First-principles data

formula	space group	method	result
WPd12In3	P4/mmm	DFT (r2SCAN)	unscreened intraband plasma energy 2.97 eV; lowest principal unscreened plasma frequency 1.69 eV; plasmonic figure of merit −ε′/ε″ at 633 nm 0.36; solar absorptivity of the opaque material 36 %; T_lum (film thickness 10 nm) 18 %; width of the hyperbolic frequency range 0.00 eV
Na3 Pa1 Pu2 S6	C2/m, no. 12	DFT (r2SCAN)	net magnetic moment μ 1.00 μB per atom
Au4 Ca3 Ga4	Immm, no. 71	DFT (r2SCAN)	5d-projected electron count per Au site in the occupied bands 9.6; centre of gravity of the occupied Au 5d states with respect to the Fermi energy -5.21 eV; 4s-projected electron count per Ga site in the occupied bands 1.4; centre of gravity of the occupied Ga 4s states with respect to the Fermi energy -6.39 eV; 4p-projected electron count per Ga site in the occupied bands 2.6; centre of gravity of the occupied Ga 4p states with respect to the Fermi energy -3.18 eV
Ag6 Br5 F1	P3m1, no. 156	r2SCAN+rVV10	energy spacing of the two uppermost valence bands 0.00 eV
Au1 Ga1 O1 Sc4	Cmcm, no. 63	DFT (r2SCAN)	reflectance at a wavelength of 450 nm 45 %; reflectance at a wavelength of 550 nm 51 %; reflectance at a wavelength of 633 nm 55 %; reflectance at a wavelength of 650 nm 55 %
Ni1 S5 Sr2 Ta1	P2_1, no. 4	DFT (r2SCAN)	ΔE_hull 82 meV/atom; cohesive energy (E_coh) 4.99 eV/atom; density 4.94 g/cc; SOC-corrected formation energy -1.543 eV/atom
Al9 Mn3 Y2	Cmcm, no. 63	DFT (r2SCAN)	DOS at EF 0.32 per eV per atom
Nb1 V4 W1	F-43m, no. 216	DFT (r2SCAN)	4d-projected electron count per Nb site in the occupied bands 4.2; centre of gravity of the occupied Nb 4d states with respect to the Fermi energy -1.78 eV; 3d-projected electron count per V site in the occupied bands 4.0; centre of gravity of the occupied V 3d states with respect to the Fermi energy -1.43 eV; 5d-projected electron count per W site in the occupied bands 4.9; centre of gravity of the occupied W 5d states with respect to the Fermi energy -1.86 eV